DFT results

Within PET-MAD-S 1.6 (machine-learned potential), rhombohedral GaInAg$_2$Ca$_4$ in R$\bar{3}$m is found to have a bulk modulus of 46 GPa.
RhCo in P3m1 was studied in DFT (PBEsol), where its bulk modulus equals 257 GPa.
monoclinic ZnSnCdO$_3$ in P2$_1$/m was studied in SevenNet-l3i5 (machine-learned potential), where its bulk modulus equals 46 GPa.
Within PET-OMat-S+D3(BJ) (machine-learned potential), triclinic GaAuBrI$_3$ in P1 is found to have a bulk modulus of 12 GPa.
Ti3V2C5 in C2/m was studied in DFT (PBEsol), where its bulk modulus equals 292 GPa.
Within Stillinger-Weber (force field), tetragonal Zn$_4$HgTe$_5$ in I$\bar{4}$m2 is found to have a bulk modulus of 49 GPa.
Within DFT (r2SCAN), tetragonal CuNiTi$_4$ in P4/mmm is found to have a bulk modulus of 142 GPa.
monoclinic BiLaO$_3$ in P2$_1$/c was studied in DFT (PBEsol), where its bulk modulus equals 62 GPa.